Simulation summary

Task: estimate the r²SCAN result for monoclinic Ca1 Hg2 O2 (C2/c, #15).
Answer: ρ_calc 8.33 g/cm³, energy above the lowest-energy combination of other phases 29 meV per atom and atomization energy per atom 3.25 eV per atom

Q: What does r²SCAN give for orthorhombic Al1 Ge1 Ti1 (Cmcm, #63)?
A: The ρ_calc is 5.20 g/cm³, the energy above the lowest-energy combination of other phases is 46 meV per atom, the atomization energy per atom is 4.50 eV per atom and the N(EF) is 0.39 per eV per atom.

Q: What does r2SCAN+rVV10 give for cubic Hg1 K2 Se1 (Fm-3m, #225)?
A: The ρ_calc is 4.91 g/cm³ and the atomization energy per atom is 2.25 eV per atom.

Q: What does r2SCAN+rVV10 give for tetragonal F1 Ga2 S6 Sr2 Y1 (P-421m, #113)?
A: The ρ_calc is 3.40 g/cm³, the energy above the lowest-energy combination of other phases is 193 meV per atom and the atomization energy per atom is 4.69 eV per atom.

Q: What does vdW-DF3-opt2 give for rhombohedral Al1 Ge1 Te1 (R-3m, #166)?
A: The ρ_calc is 4.43 g/cm³ and the energy above the lowest-energy combination of other phases is 17 meV per atom.

Task: estimate the r²SCAN result for monoclinic zinc pyroarsenate (C2/c, #15).
Answer: ρ_calc 4.79 g/cm³, energy above the lowest-energy combination of other phases 1 meV per atom and atomization energy per atom 4.08 eV per atom

Task: estimate the GGA-PBEsol result for monoclinic Ir2 Pt1 Ti2 Zn1 (C2/m, #12).
Answer: ρ_calc 14.26 g/cm³, energy above the lowest-energy combination of other phases 15 meV per atom and N(EF) 0.35 per eV per atom

Task: estimate the r²SCAN result for tetragonal Cu2 Ga9 Ir4 (P-4c2, #116).
Answer: ρ_calc 10.80 g/cm³, energy above the lowest-energy combination of other phases 118 meV per atom, atomization energy per atom 4.42 eV per atom and N(EF) 0.25 per eV per atom

Q: What does r²SCAN give for tetragonal Mg1 Nd2 Pd2 (P4/mbm, #127)?
A: The ρ_calc is 7.30 g/cm³, the energy above the lowest-energy combination of other phases is 3 meV per atom and the N(EF) is 0.65 per eV per atom.

Task: estimate the SCAN result for trigonal As2 Ca1 O6 (P-31m, #162).
Answer: ρ_calc 4.61 g/cm³

Task: estimate the r²SCAN result for In34WN36 (P3).
Answer: ρ_calc 6.82 g/cm³, energy above the lowest-energy combination of other phases 21 meV per atom and atomization energy per atom 3.78 eV per atom

Q: What does r²SCAN give for NiW4S8 (R3m)?
A: The ρ_calc is 7.73 g/cm³, the energy above the lowest-energy combination of other phases is 59 meV per atom and the atomization energy per atom is 5.41 eV per atom.